Computed values

SbPOF8 [P21/c] was studied in r2SCAN+rVV10, where its volume equals 14.1 Å³ per atom. Hg2PbRb2Te4 [C2/m] was studied in r2SCAN+rVV10, where its electron density of states mass equals 0.72 m_e, its effective density of conduction states at 300 K equals 1.5e+19 per cm³, its distance to the next conduction band equals 0.36 eV, its hole mass equals 0.76 m_e, its hole density of states mass equals 2.5 m_e and its effective density of valence states at 300 K equals 9.8e+19 per cm³.